Calculated properties

crystal, symmetry, theory, density of states within about 0.4 eV of the Fermi energy [states/eV per atom]
Mo5Sb4, "I4/m, no. 87", r²SCAN+rVV10+SOC, 0.569